| Compound | Symmetry | Case | Functional | Remark | Result | experimental value |
|---|---|---|---|---|---|---|
| AuCuCl2 | #123 | - | PBE | doubtful: the gap is so narrow that the bands may be inverted | hole mass (harmonic mean over directions) 1.245 m_e | - |
| MgCd2ZnO4 | P3m1 | -1.5% biaxial strain in the (11-20) plane | AM05 | - | hole mass (harmonic mean over directions) 0.339 m_e | - |
| Ba3SrTi2O8 | #38 | - | PBEsol | - | hole mass (harmonic mean over directions) 1.353 m_e | - |
| InGaAl2P4 | #115 | - | PW91 | - | hole mass (harmonic mean over directions) 0.263 m_e | - |
| SiO2 | #5 | - | PBE | doubtful | hole mass (harmonic mean over directions) 4.667 m_e | - |
| cubic CdS | #216 | under biaxial strain of -3% in the (111) plane | TPSS | - | hole mass (harmonic mean over directions) 0.336 m_e; energy relative to the unstrained cell 13.78 meV/atom; mean in-plane stress, positive in tension -2.825 GPa | unstrained CdS (wurtzite, zincblende): hole mass 0.8 m_e (300 K) |
| ScGe2SbTe5 | P3m1 | - | PBE+D2 | - | hole mass (harmonic mean over directions) 0.116 m_e | - |
| Pb2F2ClBr | #99 | [100] axis strained by +3%, remaining dimensions unchanged | r2SCAN | doubtful | hole mass (harmonic mean over directions) 1.379 m_e | - |
| GeSi2 | #164 | ε_[1-100] = -2.4%, uniaxial | GFN1-xTB (tight binding) | doubtful: the gap is so narrow that the bands may be inverted | hole mass (harmonic mean over directions) 0.237 m_e | - |
| cubic CsSnBr3 | Pm-3m | -2% uniaxial strain along [110] | PBE | - | hole mass (harmonic mean over directions) 0.070 m_e; energy relative to the unstrained cell 0.858 meV/atom; uniaxial stress, positive in tension -0.333 GPa | - |
| YBi2FeO6 | #146 | - | PBE | - | hole mass (harmonic mean over directions) 3.295 m_e; largest spin moment on one atom 3.955 μB | - |
| LaGaSc2O6 | #146 | - | PBE | - | hole mass (harmonic mean over directions) 1.833 m_e | - |
| B6N5As | #155 | at a pressure of 3 GPa | rev-vdW-DF2 | - | hole mass (harmonic mean over directions) 0.462 m_e | - |
| ordered ZnSe0.25Te0.75 | #156 | - | PBE | - | hole mass (harmonic mean over directions) 0.230 m_e | - |
| Li2S | P42/mnm | - | r2SCAN+D3(BJ) | doubtful | hole mass (harmonic mean over directions) 0.884 m_e | - |
| NaInTe2 | #140 | at a pressure of 0.5 GPa | PBEsol+D3(BJ) | - | hole mass (harmonic mean over directions) 0.470 m_e | - |
| PbMgZr2O6 | #160 | - | PBEsol | - | hole mass (harmonic mean over directions) 1.754 m_e | - |
| BaSrTi2O6 | #123 | ε_[001] = +1.5%, uniaxial | PBE | doubtful | hole mass (harmonic mean over directions) 1.181 m_e | - |
| Cs2Tl2BrCl5 | I4mm | -1.2% uniaxial strain along [100] | PBEsol | doubtful | hole mass (harmonic mean over directions) 0.545 m_e | - |
| Mg2ZnO3 | #156 | (0001) in-plane biaxial strain of +1.6%, no out-of-plane cell relaxation | LDA | - | hole mass (harmonic mean over directions) 1.047 m_e; energy relative to the unstrained cell 5.573 meV/atom; mean in-plane stress, positive in tension 5.032 GPa | - |
| ordered GeS1.5Se0.5 | - | sheet | r2SCAN | - | hole mass (harmonic mean over directions) 0.355 m_e | - |
| Al4PAs3 | Cc | - | LDA | - | hole mass (harmonic mean over directions) 0.240 m_e | - |
| NaCl | - | - | r2SCAN | - | hole mass (harmonic mean over directions) 1.328 m_e; melting point 1055 K | melting point 1074 K (NaCl type) |
| Ge3Hf3N8 | #174 | - | PBE | - | hole mass (harmonic mean over directions) 1.332 m_e | - |
| TlAu3S2 | #12 | - | PBE | - | hole mass (harmonic mean over directions) 0.915 m_e | - |
| AlPb2NbO6 | #25 | - | MS2 | - | hole mass (harmonic mean over directions) 0.484 m_e | - |
| YSc4InN6 | #8 | [010] axis strained by -4.5%, remaining dimensions unchanged | r2SCAN | - | hole mass (harmonic mean over directions) 0.423 m_e; uniaxial stress, positive in tension -20.85 GPa | - |
| BaSrHfGeO6 | #216 | - | r2SCAN | doubtful | hole mass (harmonic mean over directions) 1.176 m_e | - |
| defect chalcopyrite CdAl2Te4 | - | under biaxial strain of -1.5% in the (001) plane | r2SCAN+rVV10 | - | hole mass (harmonic mean over directions) 0.300 m_e | - |
| SbNbC2 | - | sheet, +2.4% in-plane uniaxial strain perpendicular to the shortest lattice vector | PBE+SOC | - | hole mass (harmonic mean over directions) 0.685 m_e | - |
| YSc2InN4 | #123 | - | PBE | - | hole mass (harmonic mean over directions) 0.364 m_e; shear modulus (Hill average) 115.6 GPa; Young's modulus (Hill average) 284.3 GPa; elastic constant C11 339.5 GPa; elastic constant C12 64.95 GPa | - |
| AgTaO3 | Pm-3m | - | PBE | - | hole mass (harmonic mean over directions) 1.639 m_e | - |